| crystal | case | method | remark | result |
|---|---|---|---|---|
| Si vacancy near the interface of SiO2 on the (11-20) face of 4H-SiC | 6.8 Å into the 4H-SiC from interface 1, at a site bonded to 4 C, Fermi level at the VBM of 4H-SiC, against Si | r2SCAN | one site in one model; the defect moves or rebonds away from this site; not checked against measurements | formation energy (charge +2) 4.76 eV; formation energy (charge +1) 5.58 eV; formation energy (charge 0) 7.31 eV |
| SiH2I adsorbed on Si-terminated NbSi2(10-12) precovered with 7.8 CH3O per nm² | 1.53 nm² cell | r2SCAN+rVV10//rev-vdW-DF2 | the same calculation in rev-vdW-DF2 missed its lab check on clean surfaces; the surface itself rearranges; the layer rearranges into a higher form than its reference, and a lower one may exist; an adsorbed state may be short-lived | formation energy (against SiH4(g), HI(g) and H2(g)) -0.24 eV |
| cyclo[CCHCHCHCH] adsorbed on Si/Ti-terminated Ti5Si3(0001) | - | r2SCAN+rVV10//rev-vdW-DF2 | the same calculation in rev-vdW-DF2 missed its lab check; run without spin, with rev-vdW-DF2's change with spin added; the program warned about an electronic state | formation energy (against CH4(g) and H2(g)) 4.87 eV |
| COOH adsorbed on CH2CHCH2-precovered Ir(211) with 1.8 CH2CHCH2 per nm² | 1.09 nm² cell | RPBE//rev-vdW-DF2 | the same calculation in rev-vdW-DF2 missed its lab check on clean surfaces | formation energy (against H2O(g), CH4(g) and H2(g)) 1.53 eV; change in adsorption energy from the clean surface (positive if weaker) 0.20 eV |
| SiH2Cl adsorbed on Ni/Si-terminated NiSi(111) precovered with 1.9 (EtCp) per nm² | 1.54 nm² cell | r2SCAN+rVV10//rev-vdW-DF2 | the same calculation in rev-vdW-DF2 missed its lab check on clean surfaces | formation energy (against SiH4(g), HCl(g) and H2(g)) -1.91 eV |
| SiH3SiHSiH3 adsorbed on Si-terminated Mo3Si(110) precovered with 3.7 PF3 per nm² | 1.35 nm² cell | rev-vdW-DF2 | this method missed its lab check on clean surfaces; the layer rearranges into a higher form than its reference, and a lower one may exist | formation energy (against SiH4(g) and H2(g)) -1.19 eV |
| N on O's site near the interface of amorphous HfO2 on amorphous SiO2 | 1.3 Å into the amorphous HfO2 from interface 1, at a site bonded to 3 Hf, Fermi level at the VBM of amorphous HfO2, against N2 molecules and O2 molecules | HSE06 | one site in one model; includes a wider rearrangement of the stack; not checked against measurements | formation energy (charge +2) 0.78 eV |
| NH adsorbed on Si-terminated CoSi2(111) precovered with 9.9 N per nm² | 1.12 nm² cell | optB88-vdW//rev-vdW-DF2 | the same calculation in rev-vdW-DF2 missed its lab check on clean surfaces; the surface itself rearranges; the layer rearranges into a higher form than its reference, and a lower one may exist; may include a further rebuilding of the surface | formation energy (against NH3(g) and H2(g)) -0.53 eV; change in adsorption energy from the clean surface (positive if weaker) -0.74 eV |
| atomic H adsorbed on Al-terminated RuAl(100) precovered with 1.9 dmbd per nm² | 1.61 nm² cell, dmbd: 2,3-dimethylbutadiene | optB88-vdW//rev-vdW-DF2 | the same calculation in rev-vdW-DF2 missed its lab check on clean surfaces | formation energy (against H2(g)) -0.23 eV |
| Ta(NH3)Cp adsorbed on N-terminated ε-TaN(10-11) | - | RPBE//rev-vdW-DF2 | the same calculation in rev-vdW-DF2 missed its lab check | formation energy (against Ta(s), CH4(g), NH3(g) and H2(g)) 5.39 eV |
| interstitial C near the interface of amorphous HfO2 on amorphous InGaZn4O7 | 1.7 Å into the amorphous InGaZn4O7 from interface 2, bonded to 3 O at charge +4, bonded to 2 O + 1 Zn at charge +2, Fermi level at the VBM of amorphous InGaZn4O7, against graphite | r2SCAN | one site in one model; not converged with the cell's size; not checked against measurements | formation energy (charge +4) -6.03 eV |
| CH3CHOH adsorbed on Rh(111) precovered with 1.9 (EtCp) per nm² | 1.57 nm² cell | r2SCAN+rVV10//rev-vdW-DF2 | the same calculation in rev-vdW-DF2 missed its lab check on clean surfaces; the slab's lower magnetic state isn't used | formation energy (against CH4(g), H2O(g) and H2(g)) 1.62 eV |
| adsorbed SiH2I on CoSi(100) (mixed Co/Si termination, 13.7 Si/nm² preadsorbed) | 1.17 nm² cell | optB88-vdW//rev-vdW-DF2 | the same calculation in rev-vdW-DF2 missed its lab check on clean surfaces | formation energy (against SiH4(g), HI(g) and H2(g)) -1.72 eV; change in adsorption energy from the clean surface (positive if weaker) 0.82 eV |
| N on O's site near the interface of amorphous Al2O3 on amorphous InGa3Zn2O8 | 5.2 Å into the amorphous Al2O3 from interface 1, at a site bonded to 4 Al, Fermi level at the VBM of amorphous InGa3Zn2O8, against N2 molecules and O2 molecules | HSE06 | one site in one model; includes a wider rearrangement of the stack; not checked against measurements | formation energy (charge +3) -0.10 eV; formation energy (charge +2) 1.78 eV |
| adsorbed COOH on chd-precovered (1.2 nm⁻²) Ru(10-15) | 1.69 nm² cell, chd: 1,3-cyclohexadiene | optB88-vdW//rev-vdW-DF2 | the same calculation in rev-vdW-DF2 missed its lab check on clean surfaces | formation energy (against H2O(g), CH4(g) and H2(g)) 0.74 eV |
| interstitial O in amorphous In-Ga-Zn oxide (In:Ga:Zn = 2:3:1) | at a site where it rests at charge 0 as a peroxide ion, with O bonded to In at 2.11 Å, In at 2.17 Å, and O bonded to In at 2.12 Å, In at 2.12 Å, Fermi level at the conduction band minimum, against ½O2 | HISS | a learned potential made the glass; not checked against measurements, and a related check on crystals missed; one site in one model; includes a lasting rearrangement of the glass | formation energy (charge -2) -2.07 eV |
| Ti(N(CH3)2)3Cp adsorbed on Si-terminated C54-TiSi2(111) precovered with 4.4 I per nm² | 1.82 nm² cell | rev-vdW-DF2 | this method missed its lab check on clean surfaces | formation energy (against Ti(N(CH3)2)3Cp(g)) -0.58 eV |
| Cu(CH3C(O)CHC(CH2)O)(acac) adsorbed on Al/Cu-terminated θ-CuAl2(101) | acac: acetylacetonate | r2SCAN+rVV10//rev-vdW-DF2 | the same calculation in rev-vdW-DF2 missed its lab check; some starts fell apart, so it may be short-lived | formation energy (against Cu(s), CH4(g), H2O(g) and H2(g)) 8.90 eV |
| O_i defect in amorphous In-Ga oxide, cation ratio In:Ga = 1:1 | at a site where it rests at charge 0 as a peroxide ion, with O bonded to Ga at 1.91 Å, In at 2.38 Å, and O bonded to In at 2.12 Å, In at 2.13 Å, Fermi level at the conduction band minimum, against ½O2 | HSE06 (relaxed in HSE06) | a learned potential made the glass; not checked against measurements, and a related check on crystals missed; one site in one model | formation energy (charge 0) 1.01 eV; formation energy (charge -1) 0.66 eV; formation energy (charge -2) -0.45 eV |
| N(CH3)2/Ni2Al3(10-11) (Al-terminated) | - | optB88-vdW//rev-vdW-DF2 | the same calculation in rev-vdW-DF2 missed its lab check | formation energy (against CH4(g), NH3(g) and H2(g)) 0.25 eV |
| interstitial Si near the interface of Si4O5N2 on Si(001) | 0.3 Å into the amorphous Si4O5N2 from interface 1, bonded to 1 N + 3 Si at charge +2, bonded to 1 O + 2 Si at charge -2, Fermi level at the VBM of Si, against Si | r2SCAN | one site in one model; not checked against measurements | formation energy (charge 0) 0.69 eV |
| O vacancy near the interface of HfO2/SiO2 on Si(001) (model 2) | 3.7 Å into the amorphous HfO2 from interface 3, the second interface of SiO2 with HfO2, at a site bonded to 3 Hf, Fermi level at the VBM of Si, against O2 molecules | r2SCAN | one site in one model; not checked against measurements | formation energy (charge +1) 5.36 eV; formation energy (charge 0) 6.22 eV |
| adsorbed CH3C(C)NC on CoAl(110) (mixed Al/Co termination, Al precoverage 14.3 nm⁻²) | 0.91 nm² cell | RPBE//rev-vdW-DF2 | the same calculation in rev-vdW-DF2 missed its lab check on clean surfaces | formation energy (against CH4(g), NH3(g) and H2(g)) 6.71 eV |
| SiCl2OCH3 on Si-terminated ZrSi2(021) (cell axes c < a < b) | - | optB88-vdW//rev-vdW-DF2 | the same calculation in rev-vdW-DF2 missed its lab check | formation energy (against CH4(g), H2O(g), SiH4(g), HCl(g) and H2(g)) -3.02 eV |